Calculations on PdTeI2 (P2_1/m) with TPSS (remark: doubtful: this method may have relaxed the cell to another structure than the given one) yield a density of states within about 0.2 eV of the Fermi level of 0.088 states/eV per atom.